Calculated properties

In6MoO12 [R-3] / LDA (remark: doubtful: it includes the strain energy of another functional's geometry) / ΔHf: -1.96 eV per atom
ordered Mg0.25Hg0.75S0.25Te0.75 [R3m] / HSE (remark: doubtful: it includes the strain energy of another functional's geometry) / ΔHf: -0.42 eV per atom
ordered In0.25Ga0.5Al0.25P [P-42m] / SOGGA11 / ΔHf: -0.41 eV per atom
C2MnSc2 [C2/m] / AM05 (remark: doubtful: it includes the strain energy of another functional's geometry) / ΔHf: -0.46 eV per atom
Ba3Cl2Si [Immm] / r²SCAN / ΔHf: -1.68 eV per atom
ordered Mg0.25Cd0.75Se0.75Te0.25 [Pmm2] / SCAN / ΔHf: -0.68 eV per atom
Co7W [Fm-3m] / optB88-vdW (remark: doubtful: it includes the strain energy of another functional's geometry) / ΔHf: 0.04 eV per atom
CdPo [F-43m] / r²SCAN / ΔHf: -0.37 eV per atom
O8Sn3Sr2 [C2/m] / RPA@r²SCAN / ΔHf: -2.38 eV per atom
FNa2S2V [C2/m] / LDA (remark: doubtful: it includes the strain energy of another functional's geometry) / ΔHf: -1.70 eV per atom
Ge2RhSe2Te2 [C2/m] / LDA (remark: doubtful: it includes the strain energy of another functional's geometry) / ΔHf: -0.25 eV per atom
GeMoN4Na2 [I-4] / HSE / ΔHf: -0.31 eV per atom